We ran DFT-PBEsol on LiCu3 [Pmm2] and found that its heat of formation is -0.01 eV/atom.